Measurements on FeAl (B2, Pm-3m) find a Young's modulus of 261 GPa. r2SCAN gives the Fe-Al compound FeAl [P4/mmm] a shear modulus of elasticity of 58 GPa and a modulus of elasticity in tension of 148 GPa.
r2SCAN predicts that the (100) surface of K2SrTc2O5F2 [P21/m] has a surface energy γ of 0.25 J/m².
r2SCAN predicts that CmCoGa [P-62m] has a computed bandgap energy of 0.00 eV.
r²SCAN+rVV10 predicts that gold niobium selenide (AuNbSe4) [P6_3/mmc] has a theoretical density of 7.53 g/cm³, an E_compound − E_competing phases of 177 meV/atom, a cohesive energy (E_coh) of 3.95 eV/atom and an electronic DOS g(EF) of 0.60 per eV per atom.
r2SCAN gives Co6RhPt [Fm-3m] a largest atomic magnetic moment of 2.13 Bohr magnetons, a magnetization of 1.61 T, an abs((N_↑ − N_↓)/(N_↑ + N_↓)) at EF of 61 % and an energy advantage of parallel spin alignment over the best alternative arrangement of 156.2 meV per magnetic atom.
r²SCAN+rVV10 predicts that Ag2Be2SnS5 [Cc] has a mean atomic volume of 19.2 Å3/atom.
r2SCAN predicts that the Fe-Co-Ga compound Fe2CoGa [F-43m] has a theoretical density of 8.49 g/cm³, a cohesive energy (E_coh) of 4.34 eV/atom and an electronic DOS g(EF) of 0.693 per eV per atom.
r²SCAN+rVV10 predicts that bismuth titanium oxide (BiTi2O6) [C2/m] has a net magnetic moment μ of 0.00 Bohr magnetons per atom.